Computed values

* Bi2 P1 S1 Sr6 (space group P21/c, no. 14): HSE06 computed band gap 0.00 eV